formula, symmetry, system, theory, remark, surface energy γ [J/m²]
CoO, P6₃mc, "(101̄0)-oriented surface, 11.7-Å-thick slab", r2SCAN meta-GGA, not the ground state; doubtful: it includes the strain energy of another functional's geometry, -0.44
CsPdBr₃, C2/m, "(010)-oriented surface, 21.4-Å-thick slab", r2SCAN meta-GGA, -, 0.06
TaMoSi₂C₄, P3m1, "(112̄0)-oriented surface, 4.7-Å-thick slab", r2SCAN+SOC, doubtful: it includes the strain energy of another functional's geometry, 2.15
Pt₈PdAl₂, C2/m, "(001)-oriented surface, 5.9-Å-thick slab", EAM (force field), -, 2.05